monoclinic Mg2CaK2Te4 (space group C2/m)
functional: DFT (r2SCAN)
static dielectric constant ε_0: 9.6

tetragonal BNbO4 (space group I-4)
functional: AM05
remark: doubtful
hole effective mass m_h* harmonically averaged over directions: 2.065 m_e

trigonal Ga6In2Se7S (space group P3m1), +1% (0001) biaxial strain, out-of-plane dimension fixed
functional: DFT (LDA)
calculated band gap E_g: 0.37 eV

monoclinic Ga4SrS7 (space group C2/c)
functional: optPBE-vdW
remark: doubtful: it includes the strain energy of another functional's geometry
E_form: -1.05 eV per atom

TiTaWGa (space group F-43m)
functional: DFT (PBEsol)
calculated band gap E_g: 0.00 eV

monoclinic Sc2ZnGeN4 (space group Pm)
functional: DFT (LDA)
volume: 12.5 Å³ per atom

rhombohedral BiSr2Cl (space group R-3m)
functional: HSE12
calculated band gap E_g: 1.34 eV

tetragonal ZnSr2Te2F2 (space group P-4m2)
functional: DFT (LDA)
remark: without LO-TO splitting
highest phonon wavenumber at q = 0 (without LO–TO splitting): 302 cm-1

monoclinic Mg2OS (space group Cm)
functional: evGW0@r2SCAN
calculated band gap E_g: 4.40 eV

trigonal AlSF (space group P3m1)
functional: r2SCAN+D3(BJ)
volume: 18.9 Å³ per atom

MgBe2SeS2 (space group Cc), -2.4% uniaxial strain along [001]
functional: hybrid DFT (HSE06)
calculated band gap E_g: 3.56 eV

rhombohedral SnCdPb2Se4 (space group R3m), [0001] axis strained uniaxially by +1.6%
functional: SCAN+rVV10
E_strain: 0.990 meV per atom
stress along the uniaxial loading direction (positive for tension): 0.757 GPa

orthorhombic Y2Se2Te (space group Immm)
functional: DFT (LDA)
frequency of the lowest Γ-point optical mode (negative values denote imaginary frequencies): 35.73 cm-1

tetragonal B3N2P (space group I-4m2), under biaxial strain of -0.75% in the (110) plane
functional: PET-MAD-S 1.6 (machine-learned potential)
volume: 7.5 Å³ per atom

tetragonal In3LiP2Se2 (space group P-4m2)
functional: HSEsol
calculated lowest direct bandgap: 1.624 eV

orthorhombic AlV2 (space group Cmcm)
functional: HISS
volume: 13.5 Å³ per atom